Calculated properties

transition-state theory on r2SCAN+rVV10 run on bare W(110) surface, methoxo(methyl)bis(methylcyclopentadienyl)hafnium adsorbed on a full inhibitor layer of (dimethylamino)trimethylsilane (bound by SiMe3(NMe2) → SiC5H14N* + ½ H2; 2.0 per nm²), less one molecule per cell,, at a gas pressure of 10 Pa, in a 1.48 nm² simulation cell (remark: not checked against measurements; with estimated vibrations) finished: log10 of the fractional coverage of physisorbed or chemisorbed intact molecules in equilibrium with the gas at 250 °C, not counting reactions = 0.0
rev-vdW-DF2//r2SCAN+rVV10 run on atomic oxygen on an amorphous Ta2O5 surface with 4.7 OH groups per nm², coverage of 0.79 × 10¹⁴ cm⁻² (remark: not checked against measurements; one small patch, and a learned potential made the glass; the surface is metastable, as it has a lower form; a bond of the surface opens) finished: electronic adsorption energy ΔE_ads, exothermic negative = -2.55 eV, binding energy relative to ½ O2 (negative = more stable than ½ O2) = 0.53 eV
r2SCAN-D4//ωB97X-D3(BJ) run on the gas-phase dissociation 4-NCC6H4NH2 → C6H6N (SMILES Nc1cc[c]cc1) + CN, parent molecule: 4-aminobenzonitrile (remark: not checked against measurements) finished: BDE(0 K) = 5.78 eV
optB86b-vdW on r2SCAN geometries run on scandium trialuminide (space group Pm-3m, no. 221), vacancy-assisted Ir migration, substitutional on the Al site, paired with V_Al (remark: the same calculation in r2SCAN missed its lab check) finished: Ea for diffusion at constant cv = 1.90 eV
HSE06 on r2SCAN+rVV10 geometries run on orthorhombic Pca2₁ Hf0.5Zr0.5O2, (111) film, -3% epitaxial strain, one Hf16Zr16O64 SQS supercell (remark: not checked against measurements) finished: theoretical band gap = 5.72 eV
r2SCAN+rVV10 run on Si(111) with a full layer of Br, one on each top Si atom, etch step (*Si)2SiBr2 + HBr(g) → (*Si)SiBr3 + *SiH (HBr breaking the Si-Si back bond; once the site has reacted with 1 HBr), lateral cell area of 1.15 nm² (remark: includes the strain of a crowded layer; other bonds change too; the saddle covers only a later part of the step) finished: Si-Br separation at the saddle point (bond formed in the reaction) = 2.84 angstrom, Si-H separation at the saddle point (bond formed in the reaction) = 2.26 angstrom, bromine-hydrogen distance in the transition-state geometry, for the bond that breaks = 1.49 angstrom, Si–Si distance at the saddle point, bond broken by the reaction = 6.22 angstrom, lower bound on the magnitude of the transition-state imaginary frequency = 44 cm⁻¹
r2SCAN run on w-AlN:Er with Er at 25% of cation sites, zero stress, one Al36Er12N48 special quasirandom structure (SQS) (remark: the same calculation in r2SCAN+rVV10 missed its lab check) finished: high-frequency dielectric constant perpendicular to the c axis = 4.90, high-frequency relative permittivity ε∞ along c = 5.03
r2SCAN+rVV10 run on perovskite polymorph of LaLuO3, (001) film, +3% epitaxial strain, P21/m structure (remark: not checked against measurements) finished: effective coordination number (ECN) of lutetium = 5.9, maximum deviation of lutetium from its ideal crystallographic position = 0.00 angstrom, maximum deviation of oxygen from its ideal crystallographic position = 0.74 angstrom
PBE0-D3(BJ)//ωB97X-D3(BJ) run on gas-phase ligand exchange between MoF6 and AlH3 to form MoHF5 and AlH2F (remark: not checked against measurements) finished: ΔHTS (298 K, singlet, step 1 of 2, vs. separated reactants) = -6.1 kJ/mol
r2SCAN+rVV10 run on wurtzite AlN with Zn on 16.7% of the cation sites and Zr on 16.7% of the cation sites, stress-free, one quasi-random Al32Zn8Zr8N48 cell, uniform polarization reversal through the layered hexagonal structure (remark: not checked against measurements) finished: ferroelectric switching barrier = 168.9 meV per formula unit, E_reversed − E_initial (dopants fixed in place) = -8.1 meV per formula unit, ½ΔP on switching, c-axis component = 119.0 μC/cm2
PBEsol ΔSCF on r2SCAN+rVV10 geometries run on pristine Co(0001), surface Co atom (bonded to 9 Co, and to F of the adsorbate; 0.2 Å above the adsorbate-free surface's top heavy atom; one of 6 alike) beside reacted MoF6 (split into F5Mo (on Co) and F (on Co)), coverage 1.19 × 10¹⁴ cm⁻² (remark: its lab check passed, but had no case like this; other products may be lower; about the mean of a spin-split line) finished: binding energy offset of the cobalt 2p3/2 photoemission peak from the substrate's own peak = -0.23 eV
r2SCAN+rVV10 run on hydroxylated α-Al2O3(0001) surface with 15.3 bridging OH groups per nm², band of the O-H stretch of weakly hydrogen-bonded OH bonded to two Al (the lower in wavenumber of 2 such; one mode per cell) at the reacting site after the step O-H* + SiMe2(NMe2)2 → O-SiMe2(NMe2)* + HNMe2, lateral cell size 1.4 nm² (remark: such values missed their lab check in r2SCAN+rVV10; the product may have lower forms) finished: harmonic frequency ω = 3856 cm⁻¹, harmonic wavenumber with deuterium substituted for hydrogen = 2806 cm⁻¹